Simulation summary

Experimentally, TlBr (Pm-3m) has a zone-centre TO phonon of 43 cm⁻¹ (table mostly at 300 K). CsCl-type TlBr was studied in optB86b-vdW, where its TO phonon at Γ equals 43.6 cm⁻¹. Within BLYP, KPb2Cl5 [P2_1/c, monoclinic] (remark: the highest polar mode's) is found to have a TO phonon at Γ of 201 cm⁻¹.